Computed values

| Crystal | Case | Method | Remark | Initial-state Ga 1s binding-energy shift (relative to its element's mean in the defect-free film) [eV] | Initial-state Ga 1s binding-energy shift (relative to the same atom without the defect) [eV] |
|---|---|---|---|---|---|
| glassy Ga$_2$O$_3$ | Ga atom (bonded to 6 O; 3.98 Å from the defect) at interstitial H (charge -1; as H on metal; nearest metals Ga at 1.6 Å, Ga at 1.7 Å, Ga at 2.5 Å, Ga at 2.6 Å and Ga at 3.2 Å) | r2SCAN | not checked against measurements; a learned potential made the glass; usually not the lowest form at this charge; without the cell's charged background, about 0.2 eV higher per unit of positive charge; with the core hole its sign may differ | 0.04 | -0.27 |